GaAl3PAs3 (Cm), (010) face, thickness t = 6.0 Å / r2SCAN / theoretical band gap: 0.6 eV
MnCoGe2 (P6/mmm) / PBEsol / lattice constant a: 4.960 Å / lattice constant c: 7.821 Å